{"formula": "MgNb4O10", "sg": "P1", "xc": "DFT (r2SCAN)", "electron polaron mass [m₀]": 1.7}
{"formula": "Sr2TiO4", "sg": "P21/c", "xc": "DFT (r2SCAN)", "electron polaron mass [m₀]": 3.3}
{"formula": "SrO2", "sg": "Pnma", "xc": "DFT (r2SCAN)", "electron polaron mass [m₀]": 1.9}
{"formula": "monoclinic MgWO4", "xc": "DFT (r2SCAN)", "electron polaron mass [m₀]": 7.5}
{"formula": "TeO2", "sg": "P-1", "xc": "DFT (r2SCAN)", "electron polaron mass [m₀]": 1.5, "effective mass of the hole polaron [m₀]": 11}
{"formula": "Ba3CaNb2O9", "sg": "P-3m1", "xc": "DFT (r2SCAN)", "electron polaron mass [m₀]": 1.9}
{"formula": "SrBi2HfO6", "sg": "R3", "xc": "DFT (r2SCAN)", "electron polaron mass [m₀]": 2.0}
{"formula": "Ti3Sn7O20", "sg": "Cmmm", "xc": "DFT (r2SCAN)", "electron polaron mass [m₀]": 4.2, "valence-band Fröhlich constant": 2.85, "binding energy E_pol of a hole polaron [meV]": 237, "effective mass of the hole polaron [m₀]": 3.7}